Compound  Space group  System  Theory  Remark  Result
incoming H atom adsorbed on Ru(0001) with 4.9 C2H5 per nm² already on the surface  -  1.02 nm² cell  rev-vdW-DF2  this method missed its lab check on clean surfaces; the layer has a lower arrangement that the search missed; the search may have missed a lower arrangement of the layer  formation energy relative to H2(g) -0.50 eV; coverage-induced change in adsorption energy from the clean surface (positive if weaker) 0.12 eV
MoO2I on Mo(111)  -  -  RPBE//rev-vdW-DF2  the same calculation in rev-vdW-DF2 missed its lab check on binding energies; a pose with a barely broken bond is lower; some starts fell apart, so it may be short-lived  adsorption free energy in the harmonic approximation at 200 °C and 10 Pa -3.88 eV; adsorption free energy in the harmonic approximation at 300 °C and 10 Pa -3.57 eV; adsorption free energy in the harmonic approximation at 400 °C and 10 Pa -3.26 eV
monoclinic HfO2  P21/c  C on O's site next to S on O's site, charge +1, spin 1/2, on the O site with 3 Hf at a mean 2.08 Å and the O site with 3 Hf at a mean 2.08 Å, about C1 symmetry  r²SCAN on HSE06 geometries  -  total spin population on the C atoms 0.62 electrons; total spin population on the Hf atoms 0.11 electrons; total spin population on the O atoms 0.16 electrons; total spin population on the S atoms 0.11 electrons
the second intermediate in the aqueous cleavage of the Si-N bond of Si(NH2)2-NH in the ring Si(NH2)2NH(SiH2NH)3 (a cluster model of silicon nitride) by HF with H3O⁺  -  3 further explicit waters, etchant at 1 mol/L, its parts already together, associative path; at this point: adduct  B3LYP-D4/C-PCM  -  Si-N bond distance (bond to the leaving group) 1.755 Å; Si-O bond length (entering group) 1.656 Å; angle between the newly formed bond and the leaving-group bond 116 °
GaF3(01-12) slab at its fivefold-coordinated site  -  reaction Ga(CF3COO)* + 2 F* → Ga vacancy + GaF2(CF3COO)(g) at a top Ga atom (originally bonded to 5 F), 2.01 nm² cell  rev-vdW-DF2//r²SCAN+rVV10  not checked against measurements  desorption energy of the etching product 4.34 eV
bare rutile TiO2(110)  -  ordered monolayer of the carboxylic acid C13H26O2 (R-COOH → RCOO* + H*, R = dodecyl, H* on a surface anion), 2.61 molecules per nm², 1 per cell  BEEF-vdW on rev-vdW-DF2 geometries  this kind of calculation missed its lab check; sensitive to the slab's thickness; such changes were mostly too negative  work function change upon coating (vacuum level shift, no band bending) -1.38 eV
gas-phase formation of In(CH3CH2O)Cl2 and HCl from InCl3 and CH3CH2OH by protonolysis  -  -  r²SCAN-D4//ωB97X-D3(BJ)  -  reaction enthalpy ΔHr (298 K) 72.5 kJ mol⁻¹
TaB2  P6/mmm  Si on Ta's site  PBEsol on r²SCAN geometries  not checked against measurements  heat of solution of silicon (references: bulk Si and bulk Ta) 4.20 eV
hafnium (Hf)  P63/mmc  Ta impurity  optB86b-vdW on r²SCAN geometries  the same calculation in r2SCAN missed its lab check on differences between solutes  equilibrium activation energy for diffusion by the vacancy mechanism, relative to its most stable site 3.23 eV
combined attack of H3PO4 and H3O⁺ on Si(OH)3–OB(OH)2 with Si–O bond rupture in water (molecular model of borosilicate glass)  -  3 further explicit waters, etchant at 1 mol/L, its parts already together, associative path  ωB97M-V/SMD//B3LYP-D4  this method missed its lab check  relative electronic energy of the product complex (separated reactants set to zero) -57.8 kJ mol⁻¹
magnesia (MgO)  -  pair made of a Mg vacancy and Sc replacing Mg, charge +1, spin 1, about C2v symmetry, nucleus: O with 5 Mg at 2.12 to 2.23 Å, with the most spin, mean of 2 alike  DD-PBE0 on HSE06 geometries  HSE06, which gave the structure, may spread the hole too far  isotropic ¹⁷O HFCC -26.0 MHz; ¹⁷O anisotropic HFCC A_aniso (A∥ = A_iso + 2A_aniso) -61.2 MHz; quadrupolar coupling constant χ of oxygen-17 -15.6 MHz; Voronoi spin population of the atom 0.834 electrons
the reaction HI* → H* + I* on Al/Sc-terminated Al3Sc(111) precovered with 6.0 I per nm²  -  1.16 nm² cell  harmonic transition-state theory on RPBE//rev-vdW-DF2  -  base-10 logarithm of the forward reaction rate constant in s⁻¹ at 200 °C 6.4; base-10 logarithm of the forward reaction rate constant in s⁻¹ at 300 °C 7.5; base-10 logarithm of the forward reaction rate constant in s⁻¹ at 400 °C 8.3; log10 of the backward rate constant in site⁻¹ s⁻¹ at 300 °C and unit coverages 4.3; log10 γ (reaction probability per gas-phase collision with the surface, no blocking by the layer, 300 °C) -7.7
amorphous oxide of In and Ga in the atomic ratio 1:2  -  O atom (bonded to 3 In; 2.93 Å from the defect) at interstitial H (charge +1; as a hydroxyl; nearest metals Ga at 2.3 Å, In at 2.4 Å, In at 2.6 Å, Ga at 2.7 Å and In at 2.9 Å)  r2SCAN  not checked against measurements; a learned potential made the glass; without the cell's charged background, about 0.2 eV higher per unit of positive charge; with the core hole its sign may differ  ΔEB(O 1s, initial state) with respect to the pristine-film O average -0.31 eV; O 1s binding energy shift in the initial-state approximation, relative to the same atom without the defect 0.02 eV
dehydrated amorphous SiO2 surface exposing strained silicon atoms and bearing 1.4 free OH groups per square nanometer  -  C atom (bonded to 3 H and N; C-N 1.45 Å; one of 3 alike) of intact adsorbed Hf(NEtMe)4, coverage 0.69 per nm²  r²SCAN ΔSCF on r²SCAN+rVV10 geometries  not checked against measurements; one small patch, and a learned potential made the glass; the surface is metastable, as it has a lower form; at best metastable, as a reacted form is lower  carbon 1s core-electron binding-energy shift relative to C bonded to 3 H and N in gaseous Hf(NEtMe)4, averaged over 4 such atoms 0.30 eV; initial-state C 1s binding energy shift vs. C bonded to 3 H and N in gas-phase Hf(NEtMe)4, mean of 4 such atoms 0.86 eV; final-state relaxation contribution to the C 1s BE shift with respect to C bonded to 3 H and N in the gas-phase tetrakis(ethylmethylamido)hafnium molecule, averaged over 4 such atoms -0.56 eV
amorphous oxide of In and Ga in the atomic ratio 3:1  -  In atom (bonded to 6 O; 3.94 Å from the defect) at two interstitial H from a split H2 (charge 0; as one H on metal and a hydroxyl; the metals nearest to either H are In at 1.9 Å, In at 2.4 Å, Ga at 2.4 Å, In at 2.5 Å and In at 2.9 Å)  r2SCAN  not checked against measurements; a learned potential made the glass; with the core hole its sign may differ  ΔEB(In 1s, initial state) with respect to the pristine-film In average -0.09 eV; In 1s binding energy shift in the initial-state approximation, relative to the same atom without the defect 0.06 eV
Co4 cluster adsorbed on clean RuAl(110)  -  lowest form found, unreacted with the surface  RPBE  the same calculation in r2SCAN+rVV10 missed its lab check; a larger cell may hold a lower, longer shape  per-atom dissociation energy of the supported cluster into isolated adatoms 0.28 eV; ΔE for detaching one adatom to infinite separation on the surface 0.67 eV; energy per atom above the bulk-metal reference 0.63 eV; E_bind per atom, free-atom reference (positive = stable) 3.72 eV; energy required to break up into separate 2- and 2-atom clusters on the surface 0.98 eV